DFT results

* Bi2Ca4O9 (P-3c1), V_Bi⁰ defect, Bi-rich: r²SCAN formation energy 7.99 eV
* Ge2As2Te5 (P-3m1), V_As⁰ defect, As-rich: r²SCAN+rVV10 (remark: Another defect let the crystal relax to a form that is 4 meV per atom lower, so the crystal is unstable at 0 K, and these numbers are for the undistorted form) formation energy -0.05 eV
* SnCa2O4 (Pbam), V_O⁰ defect, Wyckoff site 4h, x = 0.14, y = 0.81, z = 0.5, oxygen-rich growth: r²SCAN formation energy 4.94 eV
* Ba4ZrRu3O12 (R-3m), neutral O vacancy, site 18h at 0.16 0.84 0.46, O-rich: r²SCAN formation energy 3.63 eV
* YCo9Si2 (I41/amd), neutral Co vacancy, site 32i at 0.12 0.04 0.19, Co-rich: r²SCAN formation energy 1.39 eV
* D019 GaFe3 (P6_3/mmc), V_Ga⁰ defect, Ga-rich: r²SCAN formation energy 2.55 eV
* ULi6O6 (R-3m), V_Li⁰ defect, Li-rich: r²SCAN formation energy 4.63 eV
* arsenopyrite-type RuSbTe, V_Ru⁰ defect, Ru-rich: r²SCAN formation energy 2.75 eV
* Ga16Ru7Sc6 (Fm-3m), V_Ga⁰ defect, Wyckoff position 32f (0.12, 0.12, 0.12), in the Ga-rich limit: r²SCAN formation energy 1.51 eV
* AlB2-type VB2 (P6/mmm), neutral B vacancy, B-rich: r²SCAN formation energy 0.76 eV
* MnGeON (P4/nmm), V_N⁰ defect, N-rich: r²SCAN+rVV10 (remark: Another defect let the crystal relax to a form that is 36 meV per atom lower, so the crystal is unstable at 0 K, and these numbers are for the undistorted form) formation energy 2.12 eV
* BiBa3P (Pnma), V_Ba⁰ defect, 8d (0.19, 0.06, 0.69), Ba-rich chemical potentials: r²SCAN+rVV10 formation energy 4.37 eV
* MgGeTeO6 (P-31c), neutral O vacancy, O-rich: r²SCAN formation energy 3.18 eV
* V8C7 (P4_332), Vac_V⁰ defect, Wyckoff position 24e at (0.11, 0.13, 0.88), V-rich limit: r²SCAN formation energy 4.50 eV
* BaS6 (Pbca), V_S⁰ defect, 8c site (0.17, 0.2, 0.96), under S-rich conditions: r²SCAN+rVV10 formation energy 0.19 eV
* Ba2SiSe4 (P2_1/m), V_Si⁰ defect, Si-rich: r²SCAN+rVV10 formation energy 3.82 eV
* BaB2S3O13 (Pnma), V_B⁰ defect, B-rich: r²SCAN formation energy 9.62 eV
* VO4Se (P2_1/c), Vac_V⁰ defect, V-rich: r²SCAN+U formation energy 8.56 eV
* L21 GaCu2Sc, V_Sc⁰ defect, Sc-rich: r²SCAN formation energy 0.58 eV
* wolframite-type MgWO4 (P2/c), neutral Mg vacancy, Mg-rich: r²SCAN formation energy 10.09 eV
* Y3RuAl3Sn2 (P-62m), neutral Ru vacancy, Ru-rich: r²SCAN formation energy 2.94 eV
* AlSiCN (P3m1), V_N⁰ defect, N-rich: r²SCAN formation energy 6.16 eV
* SiAs4Se8 (F-43m), V_Se⁰ defect, Wyckoff position 16e at (0.62, 0.62, 0.62), Se-rich limit: r²SCAN+rVV10 formation energy 1.23 eV
* L12 Co3Ta, V_Co⁰ defect, Co-rich: r²SCAN formation energy 1.86 eV